DFT results

OFR2 run on tetragonal Sc3PtAu2 (space group P4/mmm) finished: calculated band gap = 0.00 eV
MS2 run on zircon-type YbAsO4, +3% uniaxial strain along [001] finished: mean electron mass = 0.41 electron masses
HISS run on MnFe3B4 (space group C2/c) finished: density of states within about 0.4 eV of the Fermi level = 0.235 states/eV per atom, spin polarisation near the Fermi level = -12.84 %, largest spin moment on one atom = 3.046 μB
r2SCAN+SOC run on tetragonal Ba2PtHgN (space group P4/mmm) finished: volume = 26.4 Å³ per atom
RPA@r2SCAN run on rhombohedral LaNi2In (space group R-3m) finished: energy relative to the Pmma structure = 68.37 meV/atom
PBEsol run on rhombohedral Ta2Fe3Co (space group R-3m), spins up-up-down finished: mean distance to the nearest neighbour = 2.484 Å
PBEsol run on orthorhombic BiNbO4 (space group Cmc21), -2% uniaxial strain along [010] (remark: doubtful) finished: mean electron mass = 0.73 electron masses
MACE-MPA-0 (machine-learned potential) run on rhombohedral VW (space group R-3m) finished: volume = 15.3 Å³ per atom